First-principles data

| compound | symmetry | system | functional | result |
|---|---|---|---|---|
| NiPtSi | I-4m2 | - | SevenNet-0 (machine-learned potential) | formation energy -0.61 eV atom⁻¹ |
| SnCu2MgSe4 (100) | C2/m | d_slab = 19.0 Å | DFT-PBEsol | WF 5.43 eV |